First-principles data

formula & space group & case & method & remark & result \\
\hline
monoclinic Ge$_{2}$SeS & P2$_{1}$/m, No. 11 & (101) face, top layer Ge, then Ge & r2SCAN+rVV10 & - & perpendicular relaxation of the outermost germanium atoms away from the slab's central plane -0.74 Å \\
khatyrkite (CuAl$_{2}$) & - & Te as a dilute alloying solute & DFT-r2SCAN & it replaces Al & enthalpy of solution at saturation 2.27 eV; volume change 12.2 Å³ per solute atom; strongest impurity–vacancy binding energy (vacancy on a neighbouring site) 0.48 eV \\
tetragonal TiAu$_{2}$ & I4/mmm, No. 139 & (101) face, top layer half a layer of Au, then Au & DFT-r2SCAN & - & WF 4.68 eV \\
Ca3Ga2P4 & C2/c & (110) surface, ending in P over Ga & DFT-r2SCAN & - & scalar surface stress ½ Tr f (positive if tensile) 0.9 N/m \\
trigonal InSiTe$_{3}$ & P$\bar{3}$1m, No. 162 & missing silicon atom, at the allowed chemical potentials that minimize its formation energy & r2SCAN+rVV10 with HSE06 band edges & further charges may be stable & defect formation energy ΔH$_{D}$,q (q = +2, E$_{F}$ = E$_{V}$) 0.20 eV; defect formation energy ΔH$_{D}$,q (q = +1, E$_{F}$ = E$_{V}$) 0.90 eV; defect formation energy ΔH$_{D}$,q (q = 0, E$_{F}$ = E$_{V}$) 1.54 eV; defect formation energy ΔH$_{D}$,q (q = -1, E$_{F}$ = E$_{V}$) 2.42 eV; defect formation energy ΔH$_{D}$,q (q = -2, E$_{F}$ = E$_{V}$) 2.91 eV \\
orthorhombic BaSiN$_{2}$ & Cmce, No. 64 & (021) face, top layer SiN$_{2}$, then Ba, from the bulk band edges & DFT-r2SCAN & - & ionization energy 3.85 eV \\
InGaN2 & I-42d & interstitial Ga & DFT-HSE06 & further charges may be stable & transition level ε(+2/+3) measured from the VBM 1.41 eV; transition level ε(+2/+3) measured down from the CBM 0.09 eV; transition level ε(+1/+2) measured from the VBM 1.46 eV; transition level ε(+1/+2) measured down from the CBM 0.04 eV; transition level ε(0/+1) measured from the VBM 1.49 eV; donor ionization energy (0/+1) 0.01 eV \\
monoclinic BaSi$_{7}$N$_{10}$ & Pc, No. 7 & missing silicon atom, 2a (0.42, 0.03, 0.34) & r2SCAN with HSE06 band edges & further charges may be stable & number of singly occupied orbitals in the +4 charge state 0.00; number of singly occupied orbitals in the +3 charge state 1; number of singly occupied orbitals in the +2 charge state 0.00; number of singly occupied orbitals in the +1 charge state 1; number of singly occupied orbitals in the -2 charge state 2; number of singly occupied orbitals in the -3 charge state 1 \\
PdPt2 & I4/mmm & (001) surface, ending in Pt over Pt & DFT-r2SCAN & - & WF 5.79 eV \\
tetragonal HfO$_{2}$ & P4$_{2}$/nmc, No. 137 & (100) face, top layer half a layer of HfO$_{2}$, then HfO$_{2}$, from the bulk band edges & DFT-HSE06 & - & ionization energy 7.30 eV \\
orthorhombic Mn$_{2}$(PO$_{4}$)Cl & Pna2$_{1}$, No. 33 & neutral missing manganese atom, 4a position, fractional coordinates 0.12, 0.1, 0, manganese-rich environment & r2SCAN+U & - & formation enthalpy 5.70 eV \\
L12 TiZn$_{3}$ & - & (110) face, top layer 2 Zn, then TiZn & DFT-r2SCAN & - & WF 4.15 eV \\
tetragonal Sr$_{3}$Ga$_{2}$O$_{6}$ & I4/mmm, No. 139 & (001) face, top layer O, then Sr, from the bulk band edges & DFT-r2SCAN & - & ionization energy 4.26 eV \\
orthorhombic MgZnSe$_{2}$ & Pmn2$_{1}$, No. 31 & substitutional aluminum impurity at the magnesium site & DD-RSH-CAM & further charges may be stable & transition level ε(-1/+1) measured from the VBM 3.66 eV; transition level ε(-1/+1) measured down from the CBM 0.16 eV \\
tetragonal ZrSiO$_{4}$ & I4$_{1}$/amd, No. 141 & missing silicon atom & DFT-HSE06 & the host may rearrange around v_Si(-1); v_Si can rearrange into a lower defect & transition level ε(-4/-1) measured from the VBM 2.93 eV; transition level ε(-4/-1) measured down from the CBM 3.52 eV \\
tetragonal Th$_{2}$Au & I4/mcm, No. 140 & (110) face, top layer half a layer of Th, then 2 Au and, on the other side, top layer half a layer of Th, then 2 Th & DFT-r2SCAN & - & γ$_{avg}$ 1.36 J/m²; mean tensile surface stress τ (in-plane average) 1.5 N/m \\
chalcopyrite CdGeP$_{2}$ & - & substitutional aluminum impurity at the germanium site, at the allowed chemical potentials that minimize its formation energy & r2SCAN with HSE06 band edges & - & formation energy for E$_{F}$ in the middle of the band gap 0.10 eV \\
tetragonal K$_{5}$AgO$_{2}$S & P4/mmm, No. 123 & missing sulfur atom & DFT-HSE06 & further charges may be stable & transition level ε(+1/+2) measured from the VBM 1.34 eV; transition level ε(+1/+2) measured down from the CBM 1.60 eV; transition level ε(0/+1) measured from the VBM 2.21 eV; donor ionization energy (0/+1) 0.73 eV \\
ZnO & F-43m & Cr on Zn's site & r2SCAN with HSE06 band edges & further charges may be stable & number of singly occupied orbitals in the +2 charge state 2; number of singly occupied orbitals in the +1 charge state 3 \\
triclinic Cs$_{3}$LiTi$_{7}$O$_{16}$ & P1, No. 1 & cesium self-interstitial, at the allowed chemical potentials that minimize its formation energy & r2SCAN with HSE06 band edges & further charges may be stable & defect formation energy ΔH$_{D}$,q (q = +1, E$_{F}$ = E$_{V}$) -2.11 eV; defect formation energy ΔH$_{D}$,q (q = 0, E$_{F}$ = E$_{V}$) 1.71 eV \\
orthorhombic Si$_{2}$ON$_{2}$ & Cmc2$_{1}$, No. 36 & substitutional aluminum impurity at the silicon site, at the allowed chemical potentials that minimize its formation energy & r2SCAN with HSE06 band edges & further charges may be stable & defect formation energy ΔH$_{D}$,q (q = 0, E$_{F}$ = E$_{V}$) 2.43 eV; defect formation energy ΔH$_{D}$,q (q = -1, E$_{F}$ = E$_{V}$) 3.85 eV \\
Sr2BiScO6 & P21/c & O vacancy, site 4e at 0.25 0.71 0.04, in the growth that favours it most & r2SCAN with HSE06 band edges & further charges may be stable & defect formation energy ΔH$_{D}$,q (q = +2, E$_{F}$ = E$_{V}$) -2.58 eV; defect formation energy ΔH$_{D}$,q (q = +1, E$_{F}$ = E$_{V}$) -0.67 eV; defect formation energy ΔH$_{D}$,q (q = 0, E$_{F}$ = E$_{V}$) 1.30 eV \\
NbAs & I41md & dilute Ir solute & DFT-r2SCAN & it replaces Nb; with a chemical potential of -1.35 eV for the replaced atom & ΔH$_{sol}$ (elemental solute reference) 1.43 eV \\
orthorhombic Sc$_{2}$Se$_{3}$ & Fddd, No. 70 & substitutional zinc impurity at the scandium site, 16g position, fractional coordinates 0.12, 0.12, 0.04, growth environment where the defect forms most readily & r2SCAN with HSE06 band edges & - & formation energy for E$_{F}$ in the middle of the band gap 0.84 eV \\